Calculated properties

At the r2SCAN+rVV10 level, Ba2Ag3AuSb4 (P-4m2) shows a mean Bader effective charge Q_B of Ba of 1.33 e, a mean Bader effective charge Q_B of Ag of -0.25 e, a mean Bader effective charge Q_B of Au of -0.64 e and a mean Bader effective charge Q_B of Sb of -0.32 e.

At the DFT-r2SCAN level, ScPS (P4/nmm) shows a mean Bader effective charge Q_B of Sc of 1.78 e, a mean Bader effective charge Q_B of P of -0.54 e and a mean Bader effective charge Q_B of S of -1.23 e.

According to DFT-r2SCAN, PrGa2Al2 (I4/mmm) has a mean Bader effective charge Q_B of Pr of 1.38 e, a mean Bader effective charge Q_B of Ga of -1.78 e and a mean Bader effective charge Q_B of Al of 1.09 e.

At the DFT-r2SCAN level, Pt8Al21 (I4_1/a) shows a mean Bader effective charge Q_B of Pt of -4.55 e and a mean Bader effective charge Q_B of Al of 1.73 e.

At the DFT-r2SCAN level, Ba2Pd4ZnSb3 (P-4m2) shows a mean Bader effective charge Q_B of Ba of 1.29 e, a mean Bader effective charge Q_B of Pd of -0.63 e, a mean Bader effective charge Q_B of Zn of 0.28 e and a mean Bader effective charge Q_B of Sb of -0.11 e.

At the r2SCAN+U level, KMnCrF6 (P-31c) shows a mean Bader effective charge Q_B of K of 0.92 e, a mean Bader effective charge Q_B of Mn of 1.65 e, a mean Bader effective charge Q_B of Cr of 2.05 e and a mean Bader effective charge Q_B of F of -0.77 e.

According to DFT-r2SCAN, Ca2Pd2P (Immm) has a mean Bader effective charge Q_B of Ca of 1.38 e, a mean Bader effective charge Q_B of Pd of -0.88 e and a mean Bader effective charge Q_B of P of -0.99 e.

According to DFT-r2SCAN, CuGa2Se3S (P1) has a mean Bader effective charge Q_B of Cu of 0.53 e, a mean Bader effective charge Q_B of Ga of 1.11 e, a mean Bader effective charge Q_B of Se of -0.64 e and a mean Bader effective charge Q_B of S of -0.84 e.